| Crystal | Case | Method | Remark | Stable charge with the Fermi level at the VBM of monolayer MoS2 [e] | Stable charge with the Fermi level at the CBM of monolayer MoS2 [e] |
|---|---|---|---|---|---|
| O dangling bond (backed by one Si) near the interface of amorphous SiO2 on monolayer MoS2 | 0.7 angstroms inside the SiO2 (amorphous) from interface 2 | HSE06+D3(BJ) | one site in one model; shallow levels aren't counted; includes a wider rearrangement of the stack; the defect moves or rebonds away from this site | 1 | -1 |
| near-interface oxygen interstitial in a-HfO2/ML-MoS2 | 0.1 Å into the monolayer MoS2 from interface 1, bonded to 1 S at charge 0, bonded to 1 H + 1 Hf at charge -2 | r2SCAN+rVV10 | one site in one model; shallow levels aren't counted; the defect moves or rebonds away from this site | 0.00 | -2 |